| Formula | Symmetry | System | Theory | Result |
|---|---|---|---|---|
| tungsten diphosphide (WP2) | No. 12 | +3% strain along the [100] axis, no transverse cell relaxation | PBEsol | D(E) averaged from about 0.2 eV below to about 0.2 eV above EF 0.308 states/eV per atom; strain energy per atom 17.40 meV atom⁻¹; uniaxial stress (tension positive) 12.24 GPa |
| W3Rh5 | Amm2 | at 4.5 GPa | LDA | D(E) averaged from about 0.2 eV below to about 0.2 eV above EF 0.787 states/eV per atom |